First-principles data

With r2SCAN on r2SCAN+rVV10 geometries, we obtain for a Sb atom (in ClHSSb; bonded to Cl and S, and to O of the surface) of the adsorbed product of the step O-SbCl2* + H2S → O-SbCl(SH)* + HCl (earlier: SbCl3 binds at O-H and loses Cl as HCl) on α-cristobalite SiO2(101) with 4.9 single silanols per nm² (coverage 0.61 per nm²) (remark: the product may have lower forms; less sure, as electrons probably drifted into a level that the hole pulls down) a q_Bader(Sb) with the core hole (hole charge included) of 1.86 e and an increase in the adsorbate's Bader electron population with the core hole (an overestimate of the charge transfer) of 0.23.